Computed values

[GGA-PBEsol] SrPtZn2Si (I4mm): elastic constant C33 = 140.9 GPa, elastic constant C44 = 39.95 GPa, Drude plasma energy (mean over directions) = 4.926 eV, Drude plasma energy (in the basal plane) = 4.457 eV, Drude plasma energy (along c) = 5.750 eV, resistivity times mean free path, ρλ (mean over directions) = 15.94 10⁻¹⁶ Ω m²
[r²SCAN] MgCu2SnTe4 (I-42m): elastic constant C33 = 66.90 GPa, elastic constant C44 = 26.19 GPa, Poisson's ratio (Hill average) = 0.318, longitudinal speed of sound in a polycrystal = 3.698 km/s, transverse speed of sound in a polycrystal = 1.911 km/s, elastic Debye temperature = 205.1 K
[HSE] NbGeP (P4/nmm): elastic constant C33 = 417.6 GPa, elastic constant C44 = 81.54 GPa, Poisson's ratio (Hill average) = 0.234, longitudinal speed of sound in a polycrystal = 6.820 km/s, transverse speed of sound in a polycrystal = 4.020 km/s, elastic Debye temperature = 529.1 K
[GGA-PBEsol] Ru2Ni (P-62m): elastic constant C33 = 548.5 GPa, elastic constant C44 = 117.0 GPa, Drude plasma energy (mean over directions) = 4.700 eV, Drude plasma energy (in the basal plane) = 4.343 eV, Drude plasma energy (along c) = 5.342 eV, resistivity times mean free path, ρλ (mean over directions) = 7.093 10⁻¹⁶ Ω m²
[GGA-PBEsol] ordered Mg0.5Cd0.25Zn0.25S (P-4m2): elastic constant C33 = 79.67 GPa, elastic constant C44 = 28.56 GPa, Poisson's ratio (Hill average) = 0.354, longitudinal speed of sound in a polycrystal = 5.218 km/s, transverse speed of sound in a polycrystal = 2.483 km/s, elastic Debye temperature = 295.9 K
[PBE0] HgGeF6 (R-3): elastic constant C33 = 45.40 GPa, elastic constant C44 = 20.73 GPa, Poisson's ratio (Hill average) = 0.203, longitudinal speed of sound in a polycrystal = 2.463 km/s, transverse speed of sound in a polycrystal = 1.504 km/s, elastic Debye temperature = 202.2 K
[GGA-PBEsol] Hf2PdAl3 (R-3m): elastic constant C33 = 271.4 GPa, elastic constant C44 = 79.20 GPa, Drude plasma energy (mean over directions) = 3.603 eV, Drude plasma energy (in the basal plane) = 3.360 eV, Drude plasma energy (along c) = 4.047 eV, resistivity times mean free path, ρλ (mean over directions) = 14.89 10⁻¹⁶ Ω m²
[GGA-PBEsol] LiCuInGaTe4 (I-4): elastic constant C33 = 57.15 GPa, elastic constant C44 = 19.35 GPa, highest zone-centre vibration of the computed cell = 373.0 cm⁻¹, energy of mixing from Cu2InGaTe4 and Li2InGaTe4 in the I-4 structure = 9.141 meV/atom, Poisson's ratio (Hill average) = 0.316, longitudinal speed of sound in a polycrystal = 3.347 km/s
[GGA-PBEsol] Zr3AgZn2 (P4/mmm): elastic constant C33 = 131.6 GPa, elastic constant C44 = 58.62 GPa, Poisson's ratio (Hill average) = 0.384, longitudinal speed of sound in a polycrystal = 4.516 km/s, transverse speed of sound in a polycrystal = 1.963 km/s, elastic Debye temperature = 250.1 K
[GGA-PBEsol] Sc2AsSe (P63/mmc): elastic constant C33 = 165.9 GPa, elastic constant C44 = 77.66 GPa, Poisson's ratio (Hill average) = 0.232, longitudinal speed of sound in a polycrystal = 5.783 km/s, transverse speed of sound in a polycrystal = 3.416 km/s, elastic Debye temperature = 415.7 K
[rVV10] Y3BiSe4F4 (P3m1): elastic constant C33 = 88.58 GPa, elastic constant C44 = 31.49 GPa, highest zone-centre vibration of the computed cell = 352.6 cm⁻¹, energy of mixing from BiSeF and YSeF in the P3m1 structure = -7.305 meV/atom, Poisson's ratio (Hill average) = 0.296, longitudinal speed of sound in a polycrystal = 4.383 km/s
[GAM] B3N2P (I-4m2): elastic constant C33 = 571.0 GPa, elastic constant C44 = 292.8 GPa, Poisson's ratio (Hill average) = 0.121, Vickers hardness (empirical estimate) = 38.68 GPa, longitudinal speed of sound in a polycrystal = 13.45 km/s, transverse speed of sound in a polycrystal = 8.831 km/s
[BEEF-vdW] SrCo2In2 (I4/mmm): elastic constant C33 = 106.0 GPa, elastic constant C44 = 36.16 GPa, Poisson's ratio (Hill average) = 0.304, longitudinal speed of sound in a polycrystal = 3.981 km/s, transverse speed of sound in a polycrystal = 2.113 km/s, elastic Debye temperature = 253.5 K
[HISS] Ti5Nb (P6/mmm): elastic constant C33 = 339.1 GPa, elastic constant C44 = 77.54 GPa, highest zone-centre vibration of the computed cell = 341.2 cm⁻¹, Poisson's ratio (Hill average) = 0.272, longitudinal speed of sound in a polycrystal = 6.796 km/s, transverse speed of sound in a polycrystal = 3.805 km/s
[GGA-PBEsol] YScAl2O6 (R-3): elastic constant C33 = 254.7 GPa, elastic constant C44 = 65.49 GPa, highest zone-centre vibration of the computed cell = 680.3 cm⁻¹, energy of mixing from YSc3O6 and YAl3O6 in the R-3 structure = -1.527 meV/atom, Poisson's ratio (Hill average) = 0.271, longitudinal speed of sound in a polycrystal = 8.335 km/s
[GGA-PBEsol] SrZnSn (P63/mmc): elastic constant C33 = 44.43 GPa, elastic constant C44 = 31.27 GPa, Drude plasma energy (mean over directions) = 1.663 eV, Drude plasma energy (in the basal plane) = 1.934 eV, Drude plasma energy (along c) = 0.901 eV, resistivity times mean free path, ρλ (mean over directions) = 90.84 10⁻¹⁶ Ω m²
[GGA-PBEsol] Be5Ti (P6/mmm): elastic constant C33 = 303.2 GPa, elastic constant C44 = 169.7 GPa, Drude plasma energy (mean over directions) = 3.254 eV, Drude plasma energy (in the basal plane) = 3.325 eV, Drude plasma energy (along c) = 3.109 eV, resistivity times mean free path, ρλ (mean over directions) = 17.36 10⁻¹⁶ Ω m²
[GGA-PBEsol] MgYNi2Bi2 (P-3m1): elastic constant C33 = 108.3 GPa, elastic constant C44 = 27.95 GPa, Poisson's ratio (Hill average) = 0.342, longitudinal speed of sound in a polycrystal = 3.718 km/s, transverse speed of sound in a polycrystal = 1.821 km/s, elastic Debye temperature = 225.6 K
[GGA-PBEsol] ordered BaGe1.5Si0.5 (P-6m2): elastic constant C33 = 73.51 GPa, elastic constant C44 = 37.22 GPa, Drude plasma energy (mean over directions) = 4.042 eV, Drude plasma energy (in the basal plane) = 4.503 eV, Drude plasma energy (along c) = 2.911 eV, resistivity times mean free path, ρλ (mean over directions) = 20.18 10⁻¹⁶ Ω m²
[B3LYP] CaB2GeO6 (R-3): elastic constant C33 = 159.9 GPa, elastic constant C44 = 50.19 GPa, Poisson's ratio (Hill average) = 0.269, longitudinal speed of sound in a polycrystal = 7.866 km/s, transverse speed of sound in a polycrystal = 4.424 km/s, elastic Debye temperature = 674.7 K
[GGA-PBEsol] BaLuPd2Ga2 (P-3m1): elastic constant C33 = 74.44 GPa, elastic constant C44 = 11.45 GPa, Drude plasma energy (mean over directions) = 4.266 eV, Drude plasma energy (in the basal plane) = 4.816 eV, resistivity times mean free path, ρλ (mean over directions) = 14.30 10⁻¹⁶ Ω m², resistivity times mean free path, ρλ (in the basal plane) = 11.87 10⁻¹⁶ Ω m²
[HSE] Ti4AlO2S (P-6m2): elastic constant C33 = 330.3 GPa, elastic constant C44 = 142.7 GPa, Poisson's ratio (Hill average) = 0.231, longitudinal speed of sound in a polycrystal = 8.421 km/s, transverse speed of sound in a polycrystal = 4.980 km/s, elastic Debye temperature = 712.8 K
[r2SCAN+D3(BJ)] TiAs2O6Cl2 (P-3): elastic constant C33 = 13.98 GPa, elastic constant C44 = 6.21 GPa, Poisson's ratio (Hill average) = 0.125
[vdW-DF-C09] Sr2SF2 (P-3m1): elastic constant C33 = 112.2 GPa, elastic constant C44 = 41.43 GPa, Poisson's ratio (Hill average) = 0.271, longitudinal speed of sound in a polycrystal = 5.252 km/s, transverse speed of sound in a polycrystal = 2.942 km/s, elastic Debye temperature = 357.2 K